Simulation summary

At the r²SCAN+rVV10 level, InCl2F [Immm, orthorhombic] shows a minimum In–F interatomic distance of 2.09 Å and a minimum In–Cl interatomic distance of 2.51 Å.
At the r²SCAN+rVV10 level, C14H17NO3 [P-1, triclinic] shows a minimum H–N interatomic distance of 1.01 Å, a minimum H–O interatomic distance of 1.01 Å, a minimum C–H interatomic distance of 1.08 Å, a minimum C–O interatomic distance of 1.23 Å and a NN C–C separation of 1.34 Å.
According to r²SCAN, the zirconium iron germanide ZrFeGe3 [Pbcm, orthorhombic] has a minimum Fe–Ge interatomic distance of 2.46 Å, a NN Ge–Ge separation of 2.66 Å and a minimum Zr–Ge interatomic distance of 2.80 Å.
At the r²SCAN+U level, the potassium sodium uranium chloride K2NaUCl6 [P2_1/c, monoclinic] shows a minimum U–Cl interatomic distance of 2.76 Å, a minimum Na–Cl interatomic distance of 2.80 Å and a minimum K–Cl interatomic distance of 3.14 Å.
According to r²SCAN+rVV10, ordered Rb0.5Na0.5At [R-3m, rhombohedral] has a minimum Na–At interatomic distance of 3.35 Å and a minimum Rb–At interatomic distance of 3.69 Å.
According to r²SCAN, intermetallic MnGa12 [Im-3m, cubic] has a NN Ga–Ga separation of 2.69 Å and a minimum Mn–Ga interatomic distance of 2.77 Å.
According to r²SCAN, Mg4Al3 [P6/mmm] has a NN Al–Al separation of 2.68 Å and a NN Mg–Mg separation of 2.77 Å.
According to r²SCAN, Ba4Al3TiO20P4F4 [P-1, triclinic] has a minimum P–O interatomic distance of 1.52 Å, a minimum Al–F interatomic distance of 1.80 Å, a minimum Al–O interatomic distance of 1.86 Å, a minimum Ti–O interatomic distance of 1.89 Å and a minimum Ba–F interatomic distance of 2.67 Å.
According to r²SCAN, KNdC2O6 [Pmn2_1, orthorhombic] has a minimum C–O interatomic distance of 1.27 Å, a minimum Nd–O interatomic distance of 2.36 Å and a minimum K–O interatomic distance of 2.78 Å.
According to r²SCAN+rVV10, RbHTe [Amm2] has a NN H–H separation of 0.75 Å, a NN Te–Te separation of 2.82 Å and a minimum Rb–H interatomic distance of 3.06 Å.
According to r²SCAN+rVV10, C12H12CdCl2N4 [P-1] has a minimum N–H interatomic distance of 1.02 Å, a minimum C–H interatomic distance of 1.08 Å, a minimum C–N interatomic distance of 1.32 Å, a minimum Cd–N interatomic distance of 2.29 Å, a minimum H–Cl interatomic distance of 2.39 Å and a minimum Cd–Cl interatomic distance of 2.49 Å.
According to r²SCAN, intermetallic Ca4Pd2Cu [Cm, monoclinic] has a minimum Pd–Cu interatomic distance of 2.60 Å, a NN Pd–Pd separation of 2.82 Å, a minimum Ca–Pd interatomic distance of 2.91 Å and a minimum Ca–Cu interatomic distance of 2.96 Å.
At the r²SCAN level, intermetallic CaRuZn [Imma, orthorhombic] shows a NN Ru–Ru separation of 2.58 Å, a minimum Ru–Zn interatomic distance of 2.68 Å and a minimum Ca–Zn interatomic distance of 3.05 Å.
At the r²SCAN level, Rb2Li2ZrS4 [C2/m] shows a minimum Li–S interatomic distance of 2.36 Å, a minimum Zr–S interatomic distance of 2.58 Å and a minimum Rb–S interatomic distance of 3.37 Å.
At the r²SCAN level, intermetallic ScZrNi [Cm, monoclinic] shows a minimum Zr–Ni interatomic distance of 2.57 Å and a minimum Sc–Ni interatomic distance of 2.60 Å.
According to r²SCAN, the cesium silver neptunium oxide Cs2AgNpO6 [I4/mmm, tetragonal] (remark: Its Ag is formally divalent, but has no moment here. Opposed spins weren't tried, and may lie lower and have a far wider gap, so this state and its values may be false) has a minimum Np–O interatomic distance of 1.85 Å, a minimum Ag–O interatomic distance of 2.01 Å and a minimum Cs–O interatomic distance of 3.01 Å.
According to r²SCAN+rVV10, CuAsO4 [C2/m, monoclinic] has a minimum As–O interatomic distance of 1.82 Å and a minimum Cu–O interatomic distance of 1.82 Å.
According to r²SCAN, Ir2RhCo2Ca2B4 [Fmmm, orthorhombic] has a minimum Co–B interatomic distance of 1.99 Å, a minimum Ir–B interatomic distance of 2.16 Å, a minimum Rh–B interatomic distance of 2.19 Å and a minimum Ca–B interatomic distance of 2.84 Å.
According to r²SCAN, intermetallic CaRhIn6 [P4/mmm, tetragonal] has a NN In–In separation of 2.74 Å, a minimum Rh–In interatomic distance of 2.74 Å and a minimum Ca–In interatomic distance of 3.50 Å.
At the r²SCAN level, YFeCoB2 [I-4m2] shows a minimum Co–B interatomic distance of 1.97 Å, a minimum Fe–B interatomic distance of 1.97 Å and a minimum Y–Fe interatomic distance of 2.93 Å.
At the r²SCAN level, intermetallic Sc4Pt2Zn [R-3m, rhombohedral] shows a minimum Sc–Pt interatomic distance of 2.77 Å and a minimum Sc–Zn interatomic distance of 2.86 Å.
According to r²SCAN+rVV10, C3H4N3ORbS3 [P-1, triclinic] has a minimum O–H interatomic distance of 0.97 Å, a minimum N–H interatomic distance of 1.03 Å, a minimum C–N interatomic distance of 1.34 Å, a minimum C–S interatomic distance of 1.66 Å and a minimum Rb–O interatomic distance of 2.83 Å.
At the r²SCAN level, Sr6ZnGa [I4/mmm] shows a minimum Sr–Ga interatomic distance of 3.38 Å, a minimum Sr–Zn interatomic distance of 3.38 Å and a NN Sr–Sr separation of 3.69 Å.
According to r²SCAN+U+rVV10, the magnesium indium vanadium chloride MgInVCl6 [C2, monoclinic] has a minimum V–Cl interatomic distance of 2.38 Å, a minimum Mg–Cl interatomic distance of 2.48 Å and a minimum In–Cl interatomic distance of 3.08 Å.